DFT results

compound; symmetry; system; functional; γ_surf [J/m2]
AgSn₄; Ccce, No. 68; (010) surface plane, alternative termination; r²SCAN; 0.45
Ag2HgSiTe2Se2; C2; (20-1) surface; r²SCAN; 0.26